Calculated properties

Calculations on a surface O atom (bonded to 3 Mg, and to B of the adsorbate; 0.3 Å above the adsorbate-free surface's top heavy atom) beside intact adsorbed BCl3 on hydroxylated MgO(111), with 13.1 bridging OH per nm² (coverage 1.09 per nm²) with r2SCAN+rVV10 (remark: a bond of the surface opens) yield an O-Mg bond length (min) of 2.13 Å, a longest O-Mg bond distance of 2.20 Å and a r(O_surf–B_ads) of 1.36 Å.